| formula | symmetry | system | method | remark | reduction in lattice thermal conductivity at 300 K [%] | extra thermal resistivity at T = 300 K [m K/kW] |
|---|---|---|---|---|---|---|
| 3C-SiC | F-43m | Pd on the Si site (Pd_{Si}), charge +2, defect conc. 1E20 cm-3, w/o free-carrier scattering | r²SCAN + T-matrix and Boltzmann transport | this method missed its lab check on dopants that give free carriers; the defect's scattering is probably a little low; may not be converged in the phonon mesh | 59 | 2.9 |